First-principles data

Sc4Se3SCl4 (space group #42), -2% (001) biaxial strain; r2SCAN+D3(BJ); elastic strain energy: 8.486 meV atom⁻¹; ⟨σ∥⟩ (tension positive): -2.906 GPa
ZrTiB4 (space group P6/mmm); PBEsol; calculated band-gap energy: 0.00 eV
Al8Si (space group I4/mmm); rSCAN; DOS within ~0.2 eV of EF: 0.383 states/eV per atom
Zr2N2O (space group I4/mmm); PET-MAD-S 1.6 (machine-learned potential); elastic constant C44: 17.89 GPa; ν_VRH: 0.377; longitudinal sound speed in the polycrystalline material: 6.771 km s⁻¹; S-wave velocity of the polycrystalline material: 3.011 km s⁻¹; elastic Debye temperature θD: 387.5 K